Formula	Space group	Case	Method	Remark	Result
amorphous SiO₂ surface bearing 4.1 OH groups per nm²	-	reaction O-H* + Ru(EtCp)2 → O-Ru(EtCp)* + EtCpH (Ru(EtCp)2 = bis(ethylcyclopentadienyl)ruthenium) at a full inhibitor layer of tris(dimethylamino)(methyl)silane (bound by SiMe(NMe2)3 + H* → SiC5H15N2* + C2H7N; 1.4 per nm²), 1.45 nm² cell	optB88-vdW//r2SCAN+rVV10	not checked against measurements; one patch of a glass that a learned potential made; the slab has a lower form	saddle-point energy relative to the isolated reactants 1.25 eV; energy barrier with respect to the adsorbed state 2.42 eV; reaction energy with the products still adsorbed, referenced to the separated reactants 0.27 eV; ΔE_r for non-interacting reactants going to non-interacting products 1.93 eV
the aqueous cleavage of the Si-O bond of Si(CH2SiH3)(OH)2-OSiH3 (a cluster model of a low-k film or a silane's monolayer) by H3PO4	-	3 further explicit waters, etchant at 1 mol/L, an alternative to the lowest path found, associative path	ωB97M-V/C-PCM//B3LYP-D4	this method missed its lab check	Gibbs energy of activation at 25 °C taken as the largest increase from the reactants or any preceding minimum 87.8 kJ mol⁻¹
aqueous conversion of [Zn(SO3)(H2O)5] (octahedral, singlet, ligand bound by 1 O) to [Zn(SO3)(H2O)4] (octahedral, singlet, ligand bound by 2 O)	-	balanced by liquid water; ligand, in any protonation state: sulfite	LC-ωPBE-D3(BJ)/SMD//B3LYP-D4 with no outer waters	not checked against measurements	ΔG°(25 °C) -2.4 kJ mol⁻¹
reaction Rh(cyclo[CH2CHCHCHCHCH])(EtCp)* → Rh(EtCp)* + cyclo[CH2CHCHCHCHCH]* on Rh(211)	-	-	rev-vdW-DF2	this method puts whole depositions too far uphill; a bond is so stretched that an adsorbate may be little more than its pieces	reaction energy at infinite separation of the adsorbed species -0.42 eV
SiFCH₃* → SiCH₃* + F* on Ni/Si-terminated NiSi(111)	-	-	r2SCAN+rVV10//rev-vdW-DF2	the same calculation in rev-vdW-DF2 missed its lab check	forward activation barrier from the adsorbed reactant 0.39 eV
free pair of neutral calcium and chromium atoms	-	lowest electronic state found, relative to the separate atoms	scalar-relativistic r2SCAN	not checked against measurements	interatomic potential energy U(r) at r = 0.2 Å 9153.7 eV; interatomic potential energy U(r) at r = 0.25 Å 5728.5 eV; interatomic potential energy U(r) at r = 0.3 Å 3739.3 eV; interatomic potential energy U(r) at r = 0.35 Å 2515.3 eV; interatomic potential energy U(r) at r = 0.4 Å 1748.3 eV; interatomic potential energy U(r) at r = 0.45 Å 1259.5 eV
Si(100)-(2×1), with one H on each dimer atom	-	reaction AcOH → C2H4O2* (in which the surface's Si-Si bond parts; AcOH = acetic acid), 1.18 nm² cell, gas at 10 Pa	transition-state theory on rev-vdW-DF2//r2SCAN+rVV10	this method missed its lab check on sticking probabilities; with estimated vibrations	log10 of the surface reaction rate constant relative to the adsorbed state, k in s⁻¹, T = 250 °C -2.4
rutile TiO₂ supercell (8 formula units) containing 1 interstitial Li plus 1 In substituting for Ti	-	lowest arrangement found, stress-free, space group P1, the ideal rutile cell's axes a ≤ b	DFT-PBEsol	the same calculation in r2SCAN+rVV10 missed its lab check; functionals disagree on how polar it is; the cell is polar, so this may be a frozen ferroelectric's response; undoped rutile TiO2 comes out much too soft	polar soft-mode frequency ω_SM along a 62 cm-1; soft-mode frequency along the b axis 62 cm-1; soft-mode wavenumber along c 112 cm-1; fractional soft-mode contribution to ε_ion along a 0.19; b-axis soft-mode contribution normalized to the b-axis ionic dielectric constant 0.16; fractional soft-mode contribution to ε_ion along c 0.25
fragmentation of surface-bound MoO(NH₃)(OH) into surface-bound MoO(NH₃) and OH on the (001) face of beta-Mo₂N terminated by molybdenum and nitrogen	-	-	r2SCAN+rVV10//rev-vdW-DF2	the same calculation in rev-vdW-DF2 missed its lab check; the top lies below the separated reactants or products	forward activation barrier from the adsorbed reactant 1.05 eV
association complex formed by MoO₂Br₂ and AlH(CH₃)₂ in the gas phase before they exchange ligands to yield MoH(O)₂Br and Al(CH₃)₂Br	-	singlet	ωB97X-D3(BJ)	-	Al–Br separation for the bond created by the reaction 3.93 angstrom; Al-Br Mayer bond order (bond formed by the reaction) 0.00
cubic nickel monoaluminide	Pm3̄m	Ar-on-Al substitution	r2SCAN + defect scattering theory	not checked against measurements	Δρ_0/c in the dilute limit 11.8 μΩ cm per at.%
reaction Nb(O)H₃⁺(g, rearranged) → Nb(O)H₂(g) + H⁺(g)	-	-	ωB97M-V//ωB97X-D3(BJ)	not checked against measurements	energy of dissociation at 0 K 8.03 eV
NH3 adsorbed on Si-terminated tetragonal MoSi2(112)	-	-	r2SCAN+rVV10//rev-vdW-DF2	the same calculation in rev-vdW-DF2 missed its lab check	adsorption energy E_ads (negative = bound) -1.09 eV
the reaction Ru(EtCp)(dmpd)* → Ru(CH3C(CH2)CC(CH2)CH3)(EtCp)* + H* on Ru(10-11)	-	dmpd: 2,4-dimethylpentadienyl	rev-vdW-DF2	-	d_TS(C-H), breaking bond 1.60 angstrom; magnitude of the imaginary frequency at the transition state in the rigid-slab approximation 1010 cm-1; net adsorbate charge at the transition state from Bader analysis -0.29 e; E_ZPE(TS) − E_ZPE(IS) -0.21 eV
SiGe (F-43m) with In on 0.926% of the Si sites (2.2×10²⁰ cm⁻³)	-	ordered alloy, periodic array of neutral dopants, at the undoped r2SCAN lattice, no spin-orbit coupling	LAK on r2SCAN geometries	not checked against measurements	band velocity renormalization v/v_undoped at the Fermi surface (corrected for Brillouin-zone folding) 0.93; retained spectral weight (unfolded band, Fermi surface) 77 %; relative In weight in the band's Fermi-surface states 4.5 %; wavefunction weight of the undoped band on the replaced atom at k_F 0.4 %
amorphous-phase In₂O₃	-	In atom (bonded to 6 O; 3.99 Å from the defect) at an O vacancy holding one H (charge +1; as H on metal; the missing O was bonded to 4 In; nearest metals In at 1.8 Å, In at 2.6 Å, In at 2.6 Å, In at 3.6 Å and In at 3.6 Å)	HSE06 on r2SCAN geometries	such values missed their lab check, which had only other elements; a learned potential made the glass; includes a lasting rearrangement of the glass	quadrupole coupling constant C_Q of ¹¹⁵In 129 MHz
(Zn, Ta)-codoped w-AlN with Zn on 8.33% and Ta on 4.17% of cation sites	-	stress-free, one quasi-random Al42Zn4Ta2N48 cell	DFT (LDA)	not checked against measurements	a lattice parameter 3.114 angstrom; c 4.976 angstrom
the gas-phase reaction MoCp2Cl2 → MoCp2Cl + Cl	-	-	a collision-limit estimate on PBE0-D3(BJ) with Lindemann falloff	not checked against measurements	common logarithm of an upper bound to k in s⁻¹ at 300 °C, N₂ bath gas at 100 Pa -8.2
gas-phase reaction MoO2(acac)2 + H2 → MoO2H(acac) + Hacac	-	acac: acetylacetonato	r2SCAN-D4//PBE0-D3(BJ)	not checked against measurements	enthalpy of reaction at 298 K 124.5 kJ mol⁻¹
low-density amorphous InGaZnO₄ (5.53 g/cm³)	-	O atom (bonded to 3 Ga; 2.58 Å from the defect) at interstitial H (charge -1; as H on metal; nearest metals Ga at 1.7 Å, Ga at 2.0 Å, Zn at 2.9 Å, Ga at 2.9 Å and Ga at 3.4 Å)	LAK on r2SCAN geometries	such values missed their lab check; a learned potential made the glass; usually not the lowest form at this charge; includes a lasting rearrangement of the glass	¹⁷O quadrupolar coupling constant C_Q 4.82 MHz
clean m-HfO₂(001)	-	surface O atom (bonded to 2 Hf, and to Si of the adsorbate; 0.1 Å above the adsorbate-free surface's top heavy atom) beside reacted SiMe3Cl (split into C3H9Si (on O) and Cl (on Hf)), coverage 0.95 per nm²	r2SCAN on r2SCAN+rVV10 geometries	the surface is metastable, as it has a lower form; other products may be lower	Bader charge on O in the ground state -1.49 e; q_Bader(O) with the core hole (hole charge included) -0.88 e
Ru(EtCp)2 adsorbed on bare Ge(100), with buckled dimers (p(2×2))	-	coverage 0.78 per nm², intact	RPBE-D3//r2SCAN+rVV10	the same calculation in r2SCAN+rVV10 missed its lab check	adsorption energy (negative if bound) -0.80 eV
added oxygen atom in amorphous Ti₃₅Si₂₂N₄₃	-	in one cell, at the most stable site, with nearby atoms Si 1.71, Ti 2.09, Ti 2.14, Ti 2.17, Ti 2.30 Å away, without zero-point energy	PBEsol on rescaled r2SCAN geometries	not checked against measurements; a site's energy may be too low, if the glass itself settled; a most stable site has a host atom moved to another place, and a lower one may have been missed; a learned potential made the glass	solution energy E_sol at the lowest-energy site (per atom, referenced to triplet O₂ gas) -4.28 eV
gas-phase reaction Hf(CH2tBu)(NMe2)3 → Hf(NMe2)3 + CH2tBu	-	-	ωB97M-V//PBE0-D3(BJ)	not checked against measurements	bond dissociation enthalpy, ΔH_298 328.6 kJ mol⁻¹; reaction Gibbs energy, Δ_rG, at T = 298 K and p = 1 bar 268 kJ mol⁻¹; reaction Gibbs energy, Δ_rG, at T = 500 K and p = 1 bar 225 kJ mol⁻¹; reaction Gibbs energy, Δ_rG, at T = 700 K and p = 1 bar 183 kJ mol⁻¹
α-AlF₃(011̄2) with an added AlF₃ monomer	-	ligand transfer F* + AlCl(CH3)2 → CH3* + AlFCl(CH3), which hands CH3 to the added Al atom (originally bonded to 5 F; already with 2 CH3 in place of as many F), 1.92 nm² cell	RPBE//r2SCAN+rVV10	r2SCAN+rVV10 missed its lab check on barriers; a higher saddle may lie on the way	reaction barrier with respect to the adsorbed reactant 1.95 eV; ΔE_TS (relative to the separated reactants) 1.03 eV
near-interfacial V_O in model 2 of an amorphous SiO₂/InGaZnO₄ bilayer, both layers amorphous	-	2.1 Å into the amorphous InGaZnO4 from interface 2, total charge +1, reaction: H in the O vacancy → the vacancy + H on a nearby anion	DFT-r2SCAN	one path at one site in one model; an end point may not be fully relaxed; may include a change elsewhere in the stack; the end differs between HSE06 and r2SCAN; not checked against measurements	E_TS − E_FS 0.63 eV
α-Al2O3	R-3c	Si on O's site, charge +4, Si relaxed off the site, like an interstitial beside a vacancy, no free-carrier scattering, 1e20 defects/cm³, averaged over directions	r2SCAN + T-matrix and Boltzmann transport	this method missed its lab check on dopants that give free carriers; the defect's scattering is probably a little low	lattice thermal conductivity at 300 K with defect scattering from force-constant changes only 25.7 W m⁻¹ K⁻¹
gaseous NiCp	-	name: (cyclopentadienyl)nickel	PBE0-D3(BJ)//ωB97X-D3(BJ)	not checked against measurements; a ground state's spin is unsure	adiabatic EA 0.75 eV; first VDE of the corresponding monoanion 0.88 eV
bare Mo(110)	-	reaction SiMe3(OMe) → SiMe3* + OMe* (SiMe3(OMe) = methoxytrimethylsilane), 1.12 nm² cell	r2SCAN+rVV10	not checked against measurements	ΔE_rxn (separated reactants → adsorbed products, surface annealed) -2.18 eV
amorphous TiO₂ surface bearing 4.1 OH groups per nm²	-	reaction O-H* + MoO2Cl2 → O-MoO2Cl* + HCl at a full inhibitor layer of butanethiol (bound by BuSH + OH* → C4H9S* + H2O; 2.7 per nm²), 1.46 nm² cell, gas at 10 Pa	transition-state theory on ωB97M-V//r2SCAN+rVV10	not checked against measurements; an unconfirmed saddle; one patch of a glass that a learned potential made; with estimated vibrations	Arrhenius activation energy E_a with the adsorbed state as initial state, T = 400 °C 0.80 eV; log10 of the surface reaction rate constant relative to the adsorbed state, k in s⁻¹, T = 400 °C 7.2; log k_b (base 10, backward reaction, s⁻¹) at 400 °C 12.0; decadic logarithm of the reaction probability per incident molecule at 400 °C -0.7
amorphous mixed oxide of indium, gallium and zinc in the atomic proportions 1:4:1	-	O atom (bonded to 3 Ga; to 4 Ga without the defect; 2.56 Å from the defect) at an O vacancy (charge +2; the missing O was bonded to 2 In and 1 Ga; nearest metals Ga at 2.2 Å, In at 2.5 Å, In at 2.6 Å, Ga at 3.1 Å and In at 3.4 Å)	DFT-r2SCAN	such values missed their lab check; a learned potential made the glass	¹⁷O quadrupolar coupling constant C_Q 5.35 MHz; quadrupole asymmetry parameter η 0.38
monoclinic (P21/c) HfO2 with Sc on 3.12% of the cation sites and Nb on 3.12% of the cation sites	-	stress-free, one quasi-random Hf30ScNbO64 cell	DFT-PBEsol	not checked against measurements	ΔE relative to the polar Pca2_1 phase -61.3 meV per formula unit